DFT results

| Crystal | Symmetry | Case | Functional | Remark | Result |
|---|---|---|---|---|---|
| tetragonal KMnTe2 | I-4m2 | - | DFT (PBEsol) | - | electronic density of states near the Fermi level (within about 0.2 eV) 0.387 states/eV per atom; average electron speed at the Fermi level 4.182 10⁵ m/s; spin polarization P close to the Fermi level 99.92 %; maximum local spin moment 3.817 Bohr magnetons |
| AuAg4 | R-3m | (10-11) surface, 7.4 Å film | HSE12s | - | electronic density of states near the Fermi level (within about 0.2 eV) 0.234 states/eV per atom |
| Rh2InSn | I4/mmm | (100) surface, 8.7 Å film | WC | - | electronic density of states near the Fermi level (within about 0.2 eV) 0.580 states/eV per atom |
| ScCu4P2 | - | (11-20) surface slab, thickness t ≈ 8 Å (ordered-cell indices) | DFT-LDA | - | electronic density of states near the Fermi level (within about 0.2 eV) 0.247 states/eV per atom |
| tetragonal LiBi (1 1 0) surface | P4/mmm | 16.5-Å-thick slab | r2SCAN+SOC | - | electronic density of states near the Fermi level (within about 0.2 eV) 0.292 states/eV per atom |
| Ni2Al5 | - | (001) film, about 10 Å thick, with Ti for the outermost Al | r2SCAN meta-GGA | - | electronic density of states near the Fermi level (within about 0.2 eV) 0.531 states/eV per atom |
| rhombohedral Sc4PdNi3 (10-10) surface | R-3m | 6.5-Å-thick slab | DFT (PBEsol) | - | electronic density of states near the Fermi level (within about 0.2 eV) 0.792 states/eV per atom |
| hexagonal Mg6MnGa2 (10-10) surface | P-62m | 6.9-Å-thick slab | MS1 | not the ground state | electronic density of states near the Fermi level (within about 0.2 eV) 0.548 states/eV per atom; spin polarization P close to the Fermi level -22.19 %; maximum local spin moment 4.083 Bohr magnetons |
| L10 FeNi (1 1 0) surface | P4/mmm | 5.2-Å-thick slab | DFT (PBEsol) | - | electronic density of states near the Fermi level (within about 0.2 eV) 1.035 states/eV per atom; spin polarization P close to the Fermi level -57.82 %; maximum local spin moment 2.923 Bohr magnetons |
| CoNi5 | P4/mmm | (110) surface, 3.5 Å film | HSE12 | doubtful: the run may have ended in a false, metastable or unconverged electronic or spin state | electronic density of states near the Fermi level (within about 0.2 eV) 0.131 states/eV per atom; spin polarization P close to the Fermi level 51.11 %; maximum local spin moment 2.340 Bohr magnetons |
| Ti3Rh2Pd | P4/mmm | - | DFT (PBEsol) | - | electronic density of states near the Fermi level (within about 0.2 eV) 1.328 states/eV per atom |
| tetragonal LaAg2Al2 (1 0 0) surface | I4/mmm | 9.0-Å-thick slab | SOGGA | - | electronic density of states near the Fermi level (within about 0.2 eV) 0.735 states/eV per atom |